First-principles data

Task: estimate the HSE03 result for MgCdSeS (space group Pmm2) (-1.5% (001) biaxial strain).
Answer: computed direct band gap 1.706 eV, energy difference ΔE with respect to the unstrained lattice 4.109 meV per atom and direction-averaged in-plane stress σ_ip (positive for tension) -2.180 GPa